{"formula": "AcInO3", "sg": "P63cm", "xc": "r²SCAN", "shear modulus G [GPa]": 46, "Young's modulus E [GPa]": 124}
{"formula": "SnNb2O6", "sg": "C2/c", "xc": "r²SCAN", "shear modulus G [GPa]": 59, "Young's modulus E [GPa]": 150}